DFT (r2SCAN) predicts that orthorhombic Sm₂CrNiSi₄ (space group Pmmn) (remark: 4f moments left out) has a largest atomic moment of 2.97 μB, a magnetisation of 0.00 T, a size of the spin polarisation at Fermi level of 0.00 % and a lead of parallel spins over the best other order of -245 meV per magnetic atom. DFT (r2SCAN) predicts that tetragonal ThMnAsN (space group P4/nmm) has a largest atomic moment of 3.89 μB, a magnetisation of 0.00 T and a lead of parallel spins over the best other order of -472.5 meV per magnetic atom. DFT (r2SCAN) gives tetragonal TiTa₂AgZnSn₂Ge (space group P4mm) a largest atomic moment of 0.67 μB, a magnetisation of 0.00 T, a size of the spin polarisation at Fermi level of 0.00 % and a lead of parallel spins over the best other order of -14 meV per magnetic atom. r2SCAN+rVV10 gives rhombohedral HfTiSe₃ (space group R-3) a largest atomic moment of 1.09 μB, a magnetisation of 0.00 T, a size of the spin polarisation at Fermi level of 0.00 % and a lead of parallel spins over the best other order of -71 meV per magnetic atom. DFT (r2SCAN) gives rhombohedral Rb₂ThIrO₆ (space group R3) (remark: the magnetic order is undecided) a largest atomic moment of 1.15 μB and a magnetisation of 0.00 T. DFT (r2SCAN) predicts that hexagonal CoNiP (space group P-62m) (remark: the magnetic order is undecided) has a largest atomic moment of 0.49 μB, a magnetisation of 0.00 T, a size of the spin polarisation at Fermi level of 0.00 % and a lead of parallel spins over the best other order of -2.4 meV per magnetic atom. DFT (r2SCAN) gives rhombohedral Mn₃Pd (space group R-3m) a largest atomic moment of 4.06 μB, a magnetisation of 0.72 T, a size of the spin polarisation at Fermi level of 24 % and a lead of parallel spins over the best other order of -188 meV per magnetic atom. DFT (r2SCAN) predicts that BaMnCuAsTe (space group P4/nmm) has a largest atomic moment of 3.98 μB, a magnetisation of 0.00 T and a lead of parallel spins over the best other order of -420 meV per magnetic atom. r2SCAN+rVV10 gives triclinic GeV₃OS₄ (space group P-1) a largest atomic moment of 1.88 μB, a magnetisation of 0.00 T and a lead of parallel spins over the best other order of -49 meV per magnetic atom. r2SCAN+rVV10 gives monoclinic Mg₂VSe₄F (space group P2₁/m) a largest atomic moment of 1.84 μB, a magnetisation of 0.00 T, a size of the spin polarisation at Fermi level of 0.00 % and a lead of parallel spins over the best other order of -30 meV per magnetic atom. r2SCAN+rVV10 gives monoclinic NbCo₂As₃ (space group P2₁/c) a largest atomic moment of 1.28 μB, a magnetisation of 0.00 T, a size of the spin polarisation at Fermi level of 0.00 % and a lead of parallel spins over the best other order of -17 meV per magnetic atom. DFT (r2SCAN) gives triclinic NbSiO₄ (space group P1) a largest atomic moment of 0.19 μB, a magnetisation of 0.00 T and a lead of parallel spins over the best other order of -11 meV per magnetic atom.